Calculated properties

- HfSi2GeSe8 (Cmm2): HSE (remark: doubtful: it includes the strain energy of another functional's geometry) formation energy -0.30 eV per atom